1. antifluorite GeMg2 (111) surface: the study of adsorption in HSE06+D4 (starting from r²SCAN+rVV10's structures) energy of adsorption of oxygen from D4-corrected HSE06 0.12 eV
2. AlLuO3 perovskite (121) surface: r²SCAN+rVV10 ionization energy 6.67 eV
3. Mg2InCr3S8 (R-3m): DFT (r2SCAN) heat of formation -1.19 eV per atom
4. Zr6C5H (C2/m), spin-unpolarized: DFT (r2SCAN) atomic volume 13.1 A^3/atom
5. titanium niobium carbide (TiNb3C4) (Cmmm): DFT (r2SCAN) (remark: 100% if the elements aren't told apart) largest {hkl} Wulff area fraction 65.6 %
6. GeSb3Te6 (P21/m): r²SCAN+rVV10 elongation of the Wulff polyhedron 1.1, equilibrium morphology flatness 1.557, largest {hkl} Wulff area fraction 33 %, surface energy weighted by Wulff facet area fractions 0.27 J m⁻², nanoparticle formation energy (size 5 nm) 0.021 eV per atom, Wulff shape sphericity Ψ 0.89
7. CsBe4(BO3)3 (Pnma), interstitial H: the study of a defect in DD-RSH-CAM (with r²SCAN's lattice and size correction) EC − ED (DD-RSH-CAM) 3.94 eV, defect acceptor level above the VBM (DD-RSH-CAM) 5.78 eV, DD-RSH-CAM energy separation between the deepest defect level and the nearer of the VBM and CBM 3.94 eV, DD-RSH-CAM defect formation energy of the +1 hydrogen interstitial at the valence band edge (relative to gaseous H2) -3.85 eV
8. CaCrO7P2 (P-1): hybrid DFT (HSE06) heat of formation -2.59 eV per atom
9. LaB2O4F (Pbca): DFT (r2SCAN) net magnetic moment μ 0.00 μ_B/atom
10. silver cadmium indium sulfide (AgCdInS3) (Pna21): DFT (r2SCAN) calculated E_gap 1.09 eV
11. 10H-CSi (P3m1): r²SCAN+rVV10 net magnetic moment μ 0.00 μ_B/atom
12. CIn26N27 (F-43m): r²SCANh calculated E_gap 0.00 eV